Simulation summary

With RPBE//r²SCAN+rVV10, we obtain for the reaction I* + H* → HI(g) (recombinative desorption) at the two atoms of one dimer (Ge-I and Ge-H) on otherwise H-covered Si(001)-2×1 (2.36 nm² cell) (remark: r2SCAN+rVV10 missed its lab check on barriers; a lower path may exist; a spin crossing wasn't calculated) a barrier height of 2.16 eV, a reverse barrier from an intermediate of 0.33 eV and an overall activation energy, largest rise from any state to a later one, with desorption included of 2.16 eV.
With B3LYP-D4/C-PCM with no outer waters, we obtain for aqueous-phase [W(OH)₃(H₂O)₃]+ (distorted octahedral, triplet) a shortest bond distance r(W–OH) of 1.929 Å, a W–OH bond length (max) of 1.970 Å, a shortest W–O(aqua) bond length of 2.156 Å and a length of the longest tungsten–water bond of 2.277 Å.
Calculations on Ti(CH₃)₂Cl₂* → Ti(CH₃)Cl₂* + CH₃* on the Al-terminated γ-TiAl (110) surface with rev-vdW-DF2 yield a breaking Ti-C bond distance at the TS of 3.63 Å, an absolute value of the transition-state imaginary frequency, frozen slab of 75 cm⁻¹, a net Bader charge of the adsorbate at the transition state of -1.89 e and a zero-point energy contribution to the forward activation barrier of -0.06 eV.
With r2SCAN meta-GGA, we obtain for vacancy-assisted diffusion of substitutional Ga on Si sites in diamond cubic Si (path: the lowest for long-range travel, charge -1) (remark: this method missed its lab check) a pressure derivative of the migration barrier, dE_m/dP of -14.2 Å³, a biaxial strain sensitivity of the activation energy for migration, (001) plane, tension positive, signed minimum over orientations of 106 meV/%, a maximum ∂E_m/∂ε_biax over orientations, (001) plane, tensile strain positive of 111 meV/%, a (∂E_m/∂ε)_min over orientations, uniaxial stress along [110], tension positive of -16 meV/% and a max. dE_m/dε over orientations (uniaxial stress ∥ [110], tensile ε > 0) of 120 meV/%.
Calculations on a surface O atom (bonded to 3 Ti; 2.5 Å below the surface's top heavy atom; one of 6 alike) of bare rutile TiO2(110) with r²SCAN on r²SCAN+rVV10 geometries yield a Bader effective charge of oxygen in the ground state of -1.18 e and a final-state partial charge on O from Bader analysis, including the charge of the core hole of -0.77 e.
With ωB97M-V//ωB97X-D3(BJ), we obtain for the gas-phase dissociation HfCl3(SMe)⁺ → HfCl2(SMe)⁺ (rearranged) + Cl (remark: not checked against measurements) a dissociation energy at 0 K of 3.26 eV.
Calculations on polar Pca2₁ ZrO₂ containing Mg on 3.12% of cation sites together with compensating O-site vacancies on 1.56% of O sites (biaxially strained (+1%) (001) film, one Zr₃₁MgO₆₃ special quasi-random supercell, monodomain state, direction 1 the long axis and direction 3 the polar axis, with P measured from fluorite) with r2SCAN meta-GGA (remark: not checked against measurements) yield an e33 of -1.65 C m⁻², an e31 of -2.45 C m⁻², an e32 of -1.96 C m⁻², an e15 of -0.43 C m⁻² and an e24 of 0.62 C m⁻².
With PBEsol + Landauer transport, we obtain for carbon at the Σ11 [1-10](332) symmetrical tilt grain boundary in body-centered cubic molybdenum (interstitial segregant, 1.07 atoms/nm² of boundary) (remark: the same calculation in r2SCAN missed its lab check on pure metals' clean boundaries; may not be converged) a change in specific resistance relative to the clean grain boundary of 0.010 fΩ m², a specific resistance of 0.895 fΩ m², a mean electron reflectance of 52.8 % and a specific Landauer conductance (per unit area) of 0.5892 ×10¹⁵ S/m².